Simulation summary

- Mg₃Ni₂Ga₂ in Pbcm, #57: r2SCAN Vzz(Ni) -2.94 ×10²¹ V/m², (Vxx − Vyy)/Vzz at the Ni site 0.60, magnitude of the Ni quadrupole coupling constant 11.5 MHz, highest Ni NQR frequency 6.10 MHz
- RbK₂H₃ in P3̄m1, #164: r2SCAN Vzz(Rb) -2.25 ×10²¹ V/m², (Vxx − Vyy)/Vzz at the Rb site 0.00, magnitude of the Rb quadrupole coupling constant 7.25 MHz, highest Rb NQR frequency 3.63 MHz, Vzz(K) 0.37 ×10²¹ V/m², (Vxx − Vyy)/Vzz at the K site 0.00
- MgRh₂PdB in P4/mmm, #123: r2SCAN Vzz(Mg) -0.34 ×10²¹ V/m², (Vxx − Vyy)/Vzz at the Mg site 0.00, magnitude of the Mg quadrupole coupling constant 1.65 MHz, highest Mg NQR frequency 0.495 MHz, Vzz(Rh) -5.18 ×10²¹ V/m², (Vxx − Vyy)/Vzz at the Rh site 0.90
- EuPt₂Si₂ in P4/nmm, #129: r2SCAN Vzz(Eu) 5.29 ×10²¹ V/m², (Vxx − Vyy)/Vzz at the Eu site 0.05, magnitude of the Eu quadrupole coupling constant 116 MHz, highest Eu NQR frequency 34.6 MHz
- Sc₂PdB₆ in Pbam, #55: r2SCAN Vzz(Pd) 1.96 ×10²¹ V/m², (Vxx − Vyy)/Vzz at the Pd site 0.39, magnitude of the Pd quadrupole coupling constant 31.4 MHz, highest Pd NQR frequency 9.14 MHz
- MnPt₂Cu in I4/mmm, #139: r2SCAN Vzz(Mn) -1.80 ×10²¹ V/m², (Vxx − Vyy)/Vzz at the Mn site 0.07, magnitude of the Mn quadrupole coupling constant 14.4 MHz, highest Mn NQR frequency 4.30 MHz, Vzz(Cu) -2.02 ×10²¹ V/m², (Vxx − Vyy)/Vzz at the Cu site 0.05
- Fe₄Rh in C2/m, #12: r2SCAN Vzz(Rh) -2.25 ×10²¹ V/m², (Vxx − Vyy)/Vzz at the Rh site 0.38
- Y₂Ir₁₂Si₇ in P3̄, #147: r2SCAN Vzz(Y) -2.17 ×10²¹ V/m², (Vxx − Vyy)/Vzz at the Y site 0.00
- NaCdAcBr₆ in P3̄1c, #163: r2SCAN+rVV10 Vzz(Na) 0.044 ×10²¹ V/m², (Vxx − Vyy)/Vzz at the Na site 0.00, magnitude of the Na quadrupole coupling constant 0.111 MHz, highest Na NQR frequency 0.055 MHz, Vzz(Cd) -0.42 ×10²¹ V/m², (Vxx − Vyy)/Vzz at the Cd site 0.00
- SrCu2F11 in I4/mcm: r2SCAN Vzz(Sr) 0.018 ×10²¹ V/m², (Vxx − Vyy)/Vzz at the Sr site 0.00, magnitude of the Sr quadrupole coupling constant 0.133 MHz, highest Sr NQR frequency 0.022 MHz, Vzz(Cu) -10.9 ×10²¹ V/m², (Vxx − Vyy)/Vzz at the Cu site 0.00
- C₄H₄KN₃O₅ in P2₁/c, #14: r2SCAN+rVV10 Vzz(K) -1.34 ×10²¹ V/m², (Vxx − Vyy)/Vzz at the K site 0.93, magnitude of the K quadrupole coupling constant 1.96 MHz, highest K NQR frequency 1.11 MHz
- La₃In₂Al₂ in C2/m, #12: r2SCAN Vzz(In) -9.39 ×10²¹ V/m², (Vxx − Vyy)/Vzz at the In site 0.21, magnitude of the In quadrupole coupling constant 175 MHz, highest In NQR frequency 29.1 MHz, Vzz(Al) 0.61 ×10²¹ V/m², (Vxx − Vyy)/Vzz at the Al site 0.09